DFT results

crystal & system & method & remark & Bader charge of Rh (ground state) [e] & Bader charge of Rh (with the core hole, counting its charge) [e] \\
\hline
pristine Rh(111) & surface Rh atom (bonded to 9 Rh, and to W of the adsorbate; 0.2 Å above the adsorbate-free surface's top heavy atom) beside intact adsorbed WCl6, θ = 1.01 nm⁻² & r²SCAN on r²SCAN+rVV10 geometries & at best metastable, as a reacted form is lower & -0.11 & -0.20 \\